Calculated properties

crystal & system & method & remark & l = 0 component of the spin population in the atom's PAW augmentation sphere [electrons] & α minus β p-electron population in the atom's PAW sphere [electrons] & d-orbital spin population in the atom's PAW sphere [electrons] \\
\hline
low-density amorphous structure of InGaZnO4 at 5.24 grams per cubic centimetre & In atom (neighbours O at 2.05, 2.07, 2.14, 2.16 and 2.20 Å; nearest metal Zn at 3.04 Å; 5.11 Å from the defect) at an O vacancy with one H 2.5 Å away (charge 0; as H on metal; the missing O was bonded to 1 Ga and 2 Zn; the metals nearest to the vacant site are Ga at 1.7 Å, Zn at 1.8 Å, Zn at 2.2 Å, Ga at 3.5 Å and Zn at 3.6 Å) & HSE06 on r2SCAN geometries & a learned potential made the glass; this form is never the stable one in HSE06 & 0.002 & 0.002 & 0.001 \\